Si8CGe7 (Cm, #8), neutral silicon vacancy defect (VSi) (site 5 of 6), 32-site supercell / r2SCAN / largest shift of a host atom: 0.380 Å
TiHf6N7 (R-3, #148), neutral nitrogen self-interstitial (N_i), 28-site supercell / r2SCAN / largest shift of a host atom: 0.607 Å
Fe2CuInSe4 (I-42m, #121), neutral indium self-interstitial (In_i), 32-site supercell / r2SCAN / largest shift of a host atom: 3.121 Å
Ni7B3 (P63mc, #186), neutral interstitial carbon (C_i), 40-site supercell / r2SCAN / largest shift of a host atom: 0.082 Å
CoHfSi (Pnma, #62), neutral cobalt self-interstitial (Co_i), 24-site supercell / r2SCAN / largest shift of a host atom: 0.394 Å
Y6ZnGeN8 (P-42m), neutral Y interstitial, 32-atom cell / r2SCAN / largest shift of a host atom: 2.639 Å
ZnHf4N2 (P21/m, #11), neutral interstitial hydrogen (H_i), 28-site supercell / r2SCAN / largest shift of a host atom: 0.050 Å
Re2SeTe3 (P-1), neutral O interstitial, 36-atom cell / r2SCAN+rVV10 / largest shift of a host atom: 0.235 Å
ZrSHCl (R3m, #160), neutral chlorine self-interstitial (Cl_i), 28-site supercell / r2SCAN+D3(BJ) / largest shift of a host atom: 0.525 Å
AuCuIn2Sn4 (P3m1), neutral In-on-Au antisite, 32-atom cell / PBEsol (remark: doubtful: the cell, or its vacuum, may be too small for this result) / largest shift of a host atom: 0.814 Å
Hg3Cd3SeTe5 (P3m1, #156), neutral selenium self-interstitial (Se_i), 36-site supercell / r2SCAN / largest shift of a host atom: 1.635 Å
Cd2Mg2S3Se (Cmmm, #65), neutral interstitial hydrogen (H_i), 32-site supercell / r2SCAN / largest shift of a host atom: 0.320 Å